At the DD-r2SCANH with spin-orbit coupling level, ordered Cs3CuSiTe3.5Se0.5 (space group Pm) shows a DD-r²SCANH E_g(min. direct) − E_g(fundamental) of 0.24 eV.
At the r2SCAN meta-GGA level, OsBa2H6 (space group Fm-3m) shows a density ρ of 5.98 g cm⁻³, an energy relative to competing phases of -155 meV per atom and a cohesion energy of 3.56 eV/atom.
At the Boltzmann equation in PET-OMat, on a structure that the potential relaxed and DFT didn't level, Mg5Ni8O13 (space group P3) (temperature: 300) (remark: without scattering by spins) shows a mean phonon thermal conductivity κ_ph at 300 K from the Peierls-Boltzmann equation with a learned interatomic potential of 10.22 W/m·K, a κ_L along the highest-κ_L direction (BTE, MLIP, 300 K) of 12.88 W/m·K, a lattice thermal conductivity along the least conductive direction at 300 K (BTE, machine-learned potential) of 8.89 W/m·K, a κ_ph anisotropy ratio (max/min, 300 K, MLFF + BTE) of 1.45, a directionally averaged lattice thermal conductivity κ_L of the isotopically pure crystal at 300 K from the phonon BTE with an ML potential of 10.31 W/m·K and a κ_lat (a axis, 300 K, MLIP-BTE) of 8.89 W/m·K.
According to r2SCAN meta-GGA, ordered Ba0.2Sr0.8O (space group C2/m) has a r2SCAN phonon thermal conductivity in the a direction at 300 K from Boltzmann transport theory of 4.09 W/m·K, a r2SCAN lattice thermal conductivity κ_L in the b direction at 300 K from the phonon Boltzmann equation of 5.00 W/m·K, a lattice thermal conductivity along the c axis at 300 K (BTE, r2SCAN) of 3.83 W/m·K, a phonon MFP at 50% of cumulative κ_L at 300 K from the Boltzmann transport equation with r2SCAN of 38.9 nm, an average LTC at 300 K excluding isotope scattering, from r2SCAN Boltzmann transport calculations of 4.16 W/m·K and a four-phonon contribution to the total scattering rate of heat-carrying phonons at 300 K (BTE, r2SCAN) of 8.1 %.
According to AMSET without the carriers' screening of phonons (r2SCAN's bands fitted to HSE06's, with spin-orbit coupling), α-trizinc diphosphide (temperature: 900, bands: hse06, carriers: holes, doping: 19) has an AMSET-predicted Seebeck coefficient α at n_h = 10¹⁹ cm⁻³ and T = 900 K of 489 μV K⁻¹, a maximum p-type power factor at 900 K from AMSET of 21.2 μW/(cm K²), a peak thermoelectric power factor (PF) for holes along the most favorable axis calculated with AMSET at 900 K of 21.8 μW/(cm K²), a best-to-worst-axis S²σ ratio at 900 K from AMSET, at the hole concentration that maximises the best-axis S²σ of 1.1 and a peak p-type ZT at 900 K with an assumed lattice thermal conductivity of 1.14.
At the r2SCAN meta-GGA level, Ag5Ti2B2 (space group P-3m1) shows a B_0 of 122 GPa.
At the HSE06 hybrid DFT level, RuBaO4 (space group P21/c) shows a theoretical minimum direct band gap of 2.50 eV.
According to derived from AMSET without the carriers' screening of phonons (r2SCAN's bands fitted to HSE06's, with spin-orbit coupling), and from the phonons' Boltzmann equation (r2SCAN), InMg2LiSb4 (space group Pc) (temperature: 300) has a ZT_max (p-type, T = 600 K, κ_ph scaled from 300 K) of 0.66.
According to r2SCAN+rVV10, ZrSc2NaO2N2 (space group R-3m) has a rigidity modulus of 112 GPa and an elastic modulus (E) of 273 GPa.
According to r2SCAN meta-GGA, the (010) surface of Zn2Ga3N4 (space group Pbam) has a surface energy per unit area of 0.98 J/m².
According to GGA-PBEsol, AlRe2Ti (space group Fm-3m) has a theoretical band gap of 0.00 eV.
At the r2SCAN with independent particles and HSE06's gap level, CuNaRb3SiAs3 (space group P-6) shows a spread in the absorption edge across light polarizations of 0.84 eV, a high-frequency dielectric constant ε_∞ in the independent-particle approximation of 7.53, a maximum theoretical power conversion efficiency (PCE) of a solar absorber layer 500 nm thick of 23.5 % and an optical absorption coefficient α at 589 nm of 17.28 per μm.
At the Boltzmann equation in r2SCAN level, Sc2RbF7 (space group Cmmm) shows a coherence fraction κ_C/(κ_P + κ_C) at 300 K from r2SCAN BTE calculations of 23.35 %, an anisotropy factor κ_lat(max)/κ_lat(min) at T = 300 K from the BTE with the r2SCAN meta-GGA of 1.94, a lowest directional κ_L at 300 K (r2SCAN, phonon BTE) of 1.75 W/m·K, an average phonon broadening relative to mode frequency at 300 K from the BTE with the r2SCAN functional of 7.13 %, a mean κ_lat at T = 300 K obtained by solving the phonon Boltzmann equation with r2SCAN force constants of 2.74 W/m·K and a r²SCAN κ_l,avg at T = 300 K and grain size d = 20 nm of 2.4 W/m·K.
At the r2SCAN meta-GGA level, the (01-15) surface of ZrTi2B4C (space group R-3m) shows a WF of 3.91 eV.
According to r2SCAN meta-GGA, the (10-14) surface of Ti4Li2O9 (space group P-3c1) (remark: may be polar) has a surface energy per unit area of 1.18 J/m².
At the r2SCAN+rVV10 level, the (100) surface of CaLi2B3 (space group Cmcm) shows a WF of 3.15 eV.